DFT results

Crystal	System	Functional	Remark	Result
a-Ta2O5 surface with OH coverage of 4.7 nm⁻²	etch step HF(g) → F (on 1 Ta) + H (on 1 OH) (HF splitting its H-F bond, starting over Ta and O), 1.27 nm² supercell	r2SCAN+rVV10	one patch of a glass that a learned potential made; the surface is metastable, as it has a lower form; so low a frequency is only rough	transition-state imaginary frequency ν‡ (lower limit) 74 1/cm
H-Si(110) surface with each top Si atom singly terminated	etch step Br2(g) → Br (held as an anion, near the surface but with no covalent bond to it) + Br (on the site's own Si and its neighbour Si), with the surface's Si-Si (the named bond) parted (the first reaction of Br2 near the Si-Si chain bond of (*Si)(*SiH)SiBr2; once the site has reacted with 1 HBr), 1.25 nm² supercell	r2SCAN+rVV10	so low a frequency is only rough	transition-state imaginary frequency ν‡ (lower limit) 73 1/cm
a-SiO2 (4.1 F/nm²)	etch step (*O)2SiF2 + CF2(g) → (*O)SiF2-CF2-*O (CF2 inserting into the Si-O back bond; once the site has reacted with 1 HF), site starting with two Si–F bonds (1.56, 1.57 Å) and two Si–O bonds (1.60, 1.60 Å) on one Si, rupture of the 1.60 Å bond, 1.45 nm² per cell	r2SCAN+rVV10	one patch of a glass that a learned potential made; one site of one small amorphous model; the surface is metastable, as it has a lower form; so low a frequency is only rough	transition-state imaginary frequency ν‡ (lower limit) 193 1/cm
bare α-Al2O3(0001)	reaction SiH(NMe2)3 → SiH(NMe2)2* + NMe2* (dissociative adsorption), 1.37 nm² surface cell	r2SCAN+rVV10	so low a frequency is only rough	transition-state ν_imag (lower bound) 194 1/cm
Ge(100)-2×1 with the dangling bond of every dimer atom saturated by one F	etch step (*Ge)2(*GeF)GeF + H2O(g) → (*Ge)2(*GeF)Ge(OH) + HF(g) (H2O replacing F), 1.28 nm² supercell	r2SCAN+rVV10	so low a frequency is only rough	transition-state imaginary frequency ν‡ (lower limit) 177 1/cm
a-InGaZnO4 at a surface coverage of 6.9 OH/nm²	reaction OH* + EtOH → OEt* + H2O (surface group's replacement), 1.16 nm² surface cell	r2SCAN+rVV10	one patch of a glass that a learned potential made; so low a frequency is only rough	transition-state ν_imag (lower bound) 163 1/cm